DFT results

Ba₂AlSbO₆ [Fm3̄m, #225] by DFT-r2SCAN -> highest polar LO phonon frequency 675 cm-1
La₃Al₅O₁₂ [Ia3̄d, #230] by DFT-r2SCAN -> highest polar LO phonon frequency 798 cm-1
tetragonal platinum monosulfide by DFT-r2SCAN -> highest polar LO phonon frequency 406 cm-1
CdGaSbSe [R3m, #160] by r2SCAN and r2SCAN+rVV10 -> highest polar LO phonon frequency 247 cm-1
SrGaAlSe₄ [P4/nbm, #125] by r2SCAN and r2SCAN+rVV10 -> highest polar LO phonon frequency 419 cm-1
Hf₃Pd₄Bi₄ [I4̄2m, #121] by DFT-r2SCAN -> highest polar LO phonon frequency 187 cm-1
MnIn₂Se₂S₂ [C2, #5] by r2SCAN+rVV10 and PBEsol+U -> highest polar LO phonon frequency 328 cm-1
LaCrGeO₅ [Pbam, #55] by r2SCAN+U and HSE06 -> highest polar LO phonon frequency 810 cm-1
beta-potassium ditelluride by r2SCAN and r2SCAN+rVV10 -> highest polar LO phonon frequency 149 cm-1
CuGaGeTe₄ [I4̄, #82] by r2SCAN and r2SCAN+rVV10 -> highest polar LO phonon frequency 232 cm-1
FeTiF6 [P-1] by r2SCAN+U and HSE06 -> highest polar LO phonon frequency 718 cm-1
ScInSe₂ [R3̄m, #166] by r2SCAN and r2SCAN+rVV10 -> highest polar LO phonon frequency 296 cm-1
K₂ScSi₄O₁₀F [I4/m, #87] by DFT-r2SCAN -> highest polar LO phonon frequency 1168 cm-1
Al₂SiO₅ [Pnnm, #58] by DFT-r2SCAN -> highest polar LO phonon frequency 1088 cm-1
anti-CdCl2-type cesium monoxide by r2SCAN and r2SCAN+rVV10 -> highest polar LO phonon frequency 340 cm-1
Ni(C₂H₈N₂)(C₂O₄) [C2/m, #12] by r2SCAN+rVV10 and HSE06 -> highest polar LO phonon frequency 3482 cm-1
barium calcium tungstate [I4/m, #87] by DFT-r2SCAN -> highest polar LO phonon frequency 719 cm-1
TmCuS₂ [Pnma, #62] by DFT-r2SCAN -> highest polar LO phonon frequency 373 cm-1
spinel MnIn₂O₄ by r2SCAN+U and HSE06 -> highest polar LO phonon frequency 585 cm-1
K3MoO(SH)S3 [Pmn21] by r2SCAN and r2SCAN+rVV10 -> highest polar LO phonon frequency 2630 cm-1
AgSbSO₂F₆ [P2₁/c, #14] by DFT-r2SCAN -> highest polar LO phonon frequency 1331 cm-1
GeSbP [Pm, #6] by r2SCAN and r2SCAN+rVV10 -> highest polar LO phonon frequency 376 cm-1
CuCoAs₂O₇ [P1, #1] by r2SCAN+U and HSE06 -> highest polar LO phonon frequency 989 cm-1
Tb3CuSnS7 [P63] by DFT-r2SCAN -> highest polar LO phonon frequency 397 cm-1
AgScO₂ [P6₃/mmc, #194] by DFT-r2SCAN -> highest polar LO phonon frequency 689 cm-1
Ag₂SiTe₃ [Cc, #9] by r2SCAN and r2SCAN+rVV10 -> highest polar LO phonon frequency 382 cm-1
K₂SrP₂O₇ [P2₁/c, #14] by DFT-r2SCAN -> highest polar LO phonon frequency 1208 cm-1
SrAgF₆ [P1̄, #2] by r2SCAN and HSE06 -> highest polar LO phonon frequency 621 cm-1
Y₂MnSnO₆ [R3, #146] by r2SCAN+U and HSE06 -> highest polar LO phonon frequency 649 cm-1
BaPdO₃ [P6₃cm, #185] by DFT-r2SCAN -> highest polar LO phonon frequency 617 cm-1
Zn₂TeSe [I4̄2d, #122] by r2SCAN and r2SCAN+rVV10 -> highest polar LO phonon frequency 235 cm-1
Ba₂Zr₇O₁₆ [R3̄, #148] by DFT-r2SCAN -> highest polar LO phonon frequency 713 cm-1